Formula & Symmetry & experimental value & Theory & Static dielectric constant κ \\
\hline
LiY3SiSe6S & P63 & - & r²SCAN+rVV10 & 16.4 \\
PmTaO4 & C2/c, No. 15 & - & r²SCAN & 19.5 \\
rock-salt AgCl & Fm-3m & static permittivity = 11.2 (293 K, at 10 kHz) & r²SCAN & 11.0 \\
NaBeH3 & P212121, No. 19 & - & HSE06 & 8.0 \\
Rb2CuRhBr6 & R-3 & - & r²SCAN+rVV10 & 13.2 \\
Ca2BeGe2O7 & P-421m, No. 113 & - & PBEsol & 10.3 \\
LaBO3 & R3m, No. 160 & LaBO3 (Pnma): static permittivity = 12.5 (ceramic, microwave frequency, sintered at about 1200 C) & r²SCAN & 16.2 \\
K3AuPo2 & R-3c, No. 167 & - & r²SCAN+rVV10 & 7.9 \\